First-principles data

Task: estimate the r²SCAN (CP2K, on a learned potential's structure) result for a Σ19(331) grain boundary in Cu, second form, with O in hole 1.
Answer: specific resistance 0.56 fΩ m²

Q: What does PET-MAD (a learned potential) give for a Σ11(113) copper boundary with C solutes at both interstitial position 1 and the spacious substitutional site?
A: The ΔE_seg per defect is -1.09 eV, the γGB is -2.95 J/m2 and the grain boundary excess volume is 1.38 Å.

Q: What does r²SCAN (our DFT code, relaxing) give for the B-segregated Σ5(210) boundary in Co (interstitial position 1)?
A: The ΔE_seg per defect is -2.28 eV, the γGB is -1.18 J/m2 and the grain boundary excess volume is 0.418 Å.

Task: estimate the r²SCAN (CP2K, relaxed) result for the Mg hop along O–Sn_Si–O at Si(110)/SiO2 (model B, site 23, Sn at the Si⁴⁺ position, θ(Si–O–Si) = 139°, 128°).
Answer: energy difference for the hop (final minus initial) 2.31 eV and migration barrier 2.79 eV

Task: estimate the HSE06 (VASP, unrelaxed) result for As for Ge in plane 2 (site 2, with 4 Ge as neighbours) at a contact of amorphous Ti0.50Ge0.50 on Ge, sample 1.
Answer: E_seg relative to the bulk -0.498 eV and shift in the Schottky barrier for electrons -0.427 eV

Q: What does r²SCAN (VASP, relaxed) give for P for Si in plane 3 (site 1, with 2 Ge and 2 Si as neighbours) at a contact of amorphous Ti0.50(Si,Ge)0.50 on Si0.5Ge0.5, sample 1?
A: The E_seg relative to the bulk is -0.446 eV, the shift in the Schottky barrier for electrons is -0.544 eV and the ΔV (doped − undoped) is -0.224 Å^3.

Task: estimate the PET-MAD (a learned potential, unrelaxed) result for an amorphous Ti0.50(Si,Ge)0.50 contact to Si0.5Ge0.5 with Ge replaced by Se in the film (site 34 of wide sample 10, neighbors: 7 Ti, 1 Ge).
Answer: E_seg relative to the bulk -2.20 eV

Q: What does PET-MAD (a learned potential) give for oxygen on a monolayer of Ni on Fe(110) at -4.9% strain?
A: The adsorption energy of oxygen at a coverage of 1/4 ML is -3.36 eV, the differential O chemisorption energy (1/4 → 1/2 ML) is -1.42 eV, the adsorption energy of oxygen on increasing the coverage from 1/2 to 1 ML is 0.152 eV and the wavenumber of the perpendicular mode of adsorbed O at 1/4 ML is 551 cm^-1.